With r2SCAN, we obtain for the interstitially N-doped (101) twin boundary in MnP-type NiSi (0.99 solutes per nm² of boundary) (remark: not checked against measurements; a lower structure may exist) a segregation energy from the same sort of site in bulk NiSi (negative if bound) (most stable site) of -1.63 eV.